Calculations on tetragonal ordered Hf2.5Zr0.5Co2(110) [P4/mmm, no. 123] (thickness t = 4.4 Å) with GGA-PBEsol yield a surface energy of 1.73 J/m2.

Calculations on monoclinic Y4P4Te3Se [Cm, no. 8] with PET-MAD-S 1.6 (machine-learned potential) yield a bulk modulus of 59 GPa.

Calculations on a Kr_{i}× center in trigonal PdCs2TeO6 [P-3m1, no. 164] (30-atom cell, chemical potentials of the pure elements) with HSE (remark: doubtful: it includes the strain energy of another functional's geometry) yield a formation energy of 2.33 eV.

Calculations on a V_{Cl}× center in rhombohedral Rb2AuCl (rubidium gold chloride) [R-3m, no. 166] (28-atom supercell) with GGA-PBEsol (remark: doubtful: the moment doesn't fit the electron count, so bands are partly filled on this k-mesh) yield a net spin moment of the cell of 0.750 μB and a largest spin moment on one atom of 0.013 μB.

With PBEsol+SOC, we obtain for tetragonal intermetallic MoFe2Pt3(110) [P4/mmm, no. 123] (thickness t = 3.8 Å) (remark: doubtful) a density of states within about 0.2 eV of the Fermi level of 1.083 states/eV per atom.

Calculations on the (110) surface of V4MnAl [P4/mmm] (4.2 Å film) with HSE yield a work function of 4.58 eV.

With TASK, we obtain for a sheet of UO2Br an electron affinity of 5.72 eV.

With MACE-MPA-0 (machine-learned potential), we obtain for Mg3TaPd4 [P4/mmm] a volume of 16.2 Å³/atom.

With MACE-MPA-0+D3(BJ) (machine-learned potential), we obtain for S substituting for As (site 3 of 5) in In3Al3PAs5 [Pm] (1 in 10) a substitution energy of -0.83 eV.

Calculations on MgCd2Y4Ag [I4mm] with SG4 (remark: doubtful: it includes the strain energy of another functional's geometry) yield an energy of mixing from Mg3Y4Ag and Cd3Y4Ag in the P4/mmm structure of -0.164 meV/atom.

Calculations on a neutral Fe-on-Pd antisite in Fe2PtPdNi4 [P4/mmm] (32-atom cell) with r²SCAN yield a density of states within about 0.4 eV of the Fermi level of 0.609 states/eV per atom, a spin polarisation near the Fermi level of -57.94 %, a net spin moment of the cell of 44.03 μB and a largest spin moment on one atom of 3.354 μB.

Calculations on a (100)-oriented surface of tetragonal Rb2CuAuCl6 (rubidium copper gold chloride) [I4/mmm, no. 139] (thickness t = 14.0 Å) with N12-SX yield an electron affinity of 4.73 eV.

With GW (G0W0@r²SCAN), we obtain for a Hg_{Cu} center in hexagonal delafossite CuScO2 (substituted fraction x = 1/8) (remark: doubtful) a calculated widest gap near the Fermi level of 0.968 eV. Experimentally, undoped CuScO2 (phase not stated) has a band gap of 3.5 eV.

With HSE, we obtain for a V_{Pd}× center in triclinic PdNF [P-1, no. 2] (36-atom cell, chemical potentials of the pure elements) (remark: doubtful: it includes the strain energy of another functional's geometry) a formation energy of 0.42 eV.

With GGA-PBEsol, we obtain for a V_{Zr}× center in orthorhombic Al3Cu2CoZrSc2 [Amm2, no. 38] (36-atom supercell) a density of states within about 0.4 eV of the Fermi level of 0.846 states/eV per atom.

Calculations on a Li_{Cu} center (4-fold site) in orthorhombic La2PdCu3As4 (lanthanum palladium copper arsenide) [C222, no. 21] (substituted fraction x = 1/9) with HSE yield a substitution energy of -0.95 eV.

Calculations on a Ta_{Pb} center in rock-salt lead monotelluride [Fm-3m, no. 225] (substituted fraction x = 1/16) with TASK yield a net spin moment of the cell of 2.998 μB and a largest spin moment on one atom of 2.044 μB.

Calculations on a (110)-oriented surface of tetragonal Pd4Te (palladium telluride) [P-42_1c, no. 114] (thickness t = 15.2 Å) with r²SCAN+SOC (remark: doubtful: it includes the strain energy of another functional's geometry) yield a surface energy of 0.75 J/m2.

Calculations on monoclinic Sc2I3 (scandium iodide) [C2/m, no. 12] with rVV10 yield a formation energy of -1.31 eV/atom.

Calculations on a film, in (010) orientation, of intermetallic Nb3WMo2 (thickness ≈ 8 Å, indexed as {100} in the underlying tetragonal cell) with HISS yield a work function of 3.73 eV.

Calculations on orthorhombic ZnCd4Se2Te3(010) [Imm2, no. 44] (thickness t = 4.4 Å) with BEEF-vdW yield an electron affinity of 3.94 eV.

Calculations on a sheet of SnReS4 [Pmma] (2 layers) with r²SCAN+rVV10 yield a density of states within about 0.2 eV of the Fermi level of 0.389 states/eV per atom.

With MACE-MPA-0 (machine-learned potential), we obtain for monoclinic Fe9Ge (iron germanide) [C2/m, no. 12] a volume of 12.0 Å³/atom.

With r²SCAN, we obtain for a N_{i}× center in tetragonal WRu3Si2 (tungsten ruthenium silicide) [P4/mmm, no. 123] (24-atom cell, chemical potentials of the pure elements) (remark: doubtful) a formation energy of -0.39 eV.

With BEEF-vdW, we obtain for a Pt_{Ni} center (11-fold site) in tetragonal MnNi5P (manganese nickel phosphide) [P4/mmm, no. 123] (substituted fraction x = 1/20) a density of states within about 0.4 eV of the Fermi level of 0.611 states/eV per atom, a spin polarisation near the Fermi level of 27.51 %, a net spin moment of the cell of 17.14 μB and a largest spin moment on one atom of 3.510 μB.

Calculations on Ni substituting for Ga (site 2 of 6) in Ga3AlP3Sb [P3m1] (1 in 18) with r²SCAN yield a lattice constant a of 3.924 Å, a lattice constant c of 26.40 Å, a mean distance from the doped site to its 4 nearest neighbours of 2.368 Å and a change in volume per atom of -1.378 %.

With r²SCAN, we obtain for a V_{Al}× center (site 3 of 4) in trigonal intermetallic WMoPtAl9 [P312, no. 149] (36-atom supercell) a mean outward shift of the defect site's first shell of neighbours of -0.029 Å and a largest shift of a host atom of 0.155 Å.

With HSE, we obtain for orthorhombic HfGeSi2O8(100) [Cmm2, no. 35] (thickness t = 9.2 Å) a calculated band gap of 2.94 eV.

Calculations on a V_{Bi}× center in trigonal RbGaBiH (rubidium gallium bismuth hydride) [P3m1, no. 156] (36-atom supercell) with r²SCAN (remark: doubtful) yield a net spin moment of the cell of 0.500 μB and a largest spin moment on one atom of 0.010 μB.

Calculations on a V_{Ta}× center in orthorhombic TaLaN2O [Pmc2_1, no. 26] (40-atom supercell) with HSE (remark: doubtful: the moment doesn't fit the electron count, so bands are partly filled on this k-mesh) yield a calculated widest gap near the Fermi level of 0.522 eV, a calculated gap between filled and empty levels of 0.000 eV, a net spin moment of the cell of 4 μB and a largest spin moment on one atom of 1.014 μB. Experiment gives undoped TaLaN2O (phase not stated) an optical gap of 2.0 eV (powder, diffuse reflectance onset).

With r²SCAN, we obtain for rhombohedral scandium sesquitelluride(0001) [R-3c, no. 167] (thickness t = 9.9 Å) an electron affinity of 4.71 eV.

Calculations on an As_{P} center in hexagonal Mg2Cu3P (magnesium copper phosphide) [P6_3/mmc, no. 194] (substituted fraction x = 1/6) with r²SCAN yield a density of states within about 0.4 eV of the Fermi level of 0.207 states/eV per atom.